DFT results

Calculations on a Sb dopant on a N site (Sb_N) in wurtzite gallium(III) nitride (space group P6₃mc, no. 186) (spin magnetic moments of 2 and 1 μB in charge states +2 and +1, respectively) with HISS (remark: the spin is unsure; from an extrapolated curve; such barriers missed their lab check, and real ones can be far lower) yield a classical capture barrier from the configuration-coordinate curves (hole capture at charge +1) of 0.03 eV.
With HSE06 hybrid DFT, we obtain for a F dopant on an O site (F_O) in orthorhombic HfO₂ (hafnia) (space group Pca2₁, no. 29) (3-coordinate O site, mean O–Hf bond length 2.10 Å, spin-only moments 1 μB (charge 0) and 0 μB (charge -1), charge 0 in a higher-lying local minimum) (remark: one charge is never the lowest (negative U); such barriers missed their lab check, and real ones can be far lower) a classical capture barrier from the configuration-coordinate curves (electron capture at charge 0) of 0.03 eV and a Marcus capture barrier (electron capture at charge 0) of 0.04 eV.
With HSE06 hybrid DFT, we obtain for a Sn dopant on a Si site (Sn_Si) in beta-silicon nitride (spin magnetic moments of 1 and 0 μB in charge states -1 and -2, respectively) (remark: one charge is never the lowest (negative U); it has rearranged away from the named sites; one vibration describes it poorly; such barriers missed their lab check, and real ones can be far lower) a classical capture barrier from the configuration-coordinate curves (electron capture at charge -1) of 0.07 eV.
Calculations on a B dopant on a Si site (B_Si) in α-quartz silicon dioxide (N↑ − N↓ equivalent to 2 μB at q = +1 and 1 μB at q = 0, higher-lying local minimum at q = 0) with HISS (remark: the same atoms are lower as another defect; the carrier changes its orbital on the way; from an extrapolated curve; such barriers missed their lab check, and real ones can be far lower) yield a classical capture barrier from the configuration-coordinate curves (hole capture at charge 0) of 0.19 eV and a Marcus capture barrier (hole capture at charge 0) of 0.18 eV.
Calculations on a Zr-site vacancy (V_Zr) in monoclinic ordered Hf₀.₅Zr₀.₅O₂ (space group Pc, no. 7) (spin magnetic moments of 0 and 1 μB in charge states 0 and -1, respectively) with HSE06 hybrid DFT (remark: the same atoms are lower as another defect; a lower electronic state was found; one vibration describes it poorly; the host also self-traps holes; such barriers missed their lab check, and real ones can be far lower) yield a classical capture barrier from the configuration-coordinate curves (hole capture at charge -1) of 0.41 eV.
With r2SCAN meta-GGA, we obtain for the B–vacancy pair (V_Si–B_Si) in silicon-I (spin magnetic moments of 0 and 1 μB in charge states +1 and 0, respectively) (remark: the carrier changes its orbital on the way; a real capture probably passes through an excited state; from an extrapolated curve; such barriers missed their lab check, and real ones can be far lower) a classical capture barrier from the configuration-coordinate curves (electron capture at charge +1) of 0.96 eV.
Calculations on interstitial W (Wᵢ) in 4H-silicon carbide (spin magnetic moments of 0 and 1 μB in charge states +4 and +3, respectively) with HISS (remark: an unsure charge correction; such barriers missed their lab check, and real ones can be far lower) yield a classical capture barrier from the configuration-coordinate curves (hole capture at charge +3) of 0.02 eV and a Marcus capture barrier (hole capture at charge +3) of 0.03 eV.
With HISS, we obtain for interstitial Mn (Mnᵢ) in zincblende Si₀.₅Ge₀.₅ (ordered compound, not a random alloy, M_tot(q = +1) = 4 μB, M_tot(q = 0) = 3 μB) (remark: the spin is unsure; one charge would lose its carrier to a band; the carrier changes its orbital on the way; from an extrapolated curve; such barriers missed their lab check, and real ones can be far lower) a classical capture barrier from the configuration-coordinate curves (electron capture at charge +1) of 0.03 eV and a Marcus capture barrier (electron capture at charge +1) of 0.03 eV.
Calculations on an As dopant on an O site (As_O) in beta-gallium(III) oxide (3-coordinate O site, mean O–Ga bond length 1.91 Å, spin-only moments 1 μB (charge +2) and 0 μB (charge +1), charge +1 in a higher-lying local minimum) with HSE06 hybrid DFT (remark: one charge is never the lowest (negative U); the host also self-traps holes; such barriers missed their lab check, and real ones can be far lower) yield a classical capture barrier from the configuration-coordinate curves (hole capture at charge +1) of 0.34 eV and a Marcus capture barrier (hole capture at charge +1) of 0.28 eV.
With DD-r2SCAN, we obtain for the vacancy-Sn pair (V_O–Sn_In) in monoclinic InGaZnO₄ (IGZO) (space group P2/m, no. 10) (ordered cation sublattice, sites In(6 O, d̄ = 2.19 Å) and O(3 In + 1 Zn, d̄ = 2.12 Å), M = 1 μB at q = +2 and 0 μB at q = +1) (remark: one charge is never the lowest (negative U); the pair isn't bound at some charges; such barriers missed their lab check, and real ones can be far lower) a classical capture barrier from the configuration-coordinate curves (electron capture at charge +2) of 0.10 eV, a Marcus capture barrier (electron capture at charge +2) of 0.05 eV, a classical capture barrier from the configuration-coordinate curves (hole capture at charge +1) of 0.55 eV and a Marcus capture barrier (hole capture at charge +1) of 0.57 eV.
Calculations on a Ca dopant on an Al site (Ca_Al) in 2H-aluminum nitride (spin magnetic moments of 2 and 1 μB in charge states +1 and 0, respectively) with HISS (remark: such barriers missed their lab check, and real ones can be far lower) yield a classical capture barrier from the configuration-coordinate curves (hole capture at charge 0) of 0.00 eV and a Marcus capture barrier (hole capture at charge 0) of 0.00 eV.
With DD-r2SCAN, we obtain for interstitial Co (Coᵢ) in corundum (aluminum oxide) (spin magnetic moments of 0 and 1 μB in charge states -1 and -2, respectively) (remark: a lower electronic state was found; the carrier changes its orbital on the way; one vibration describes it poorly; from an extrapolated curve; such barriers missed their lab check, and real ones can be far lower) a classical capture barrier from the configuration-coordinate curves (electron capture at charge -1) of 0.54 eV, a Marcus capture barrier (electron capture at charge -1) of 0.25 eV and a Marcus capture barrier (hole capture at charge -2) of 2.15 eV.
With r2SCAN meta-GGA, we obtain for a Zn-site vacancy (V_Zn) in wurtzite zinc(II) oxide (spin magnetic moments of 1 and 0 μB in charge states -1 and -2, respectively) (remark: from an extrapolated curve; such barriers missed their lab check, and real ones can be far lower) a classical capture barrier from the configuration-coordinate curves (hole capture at charge -2) of 0.12 eV.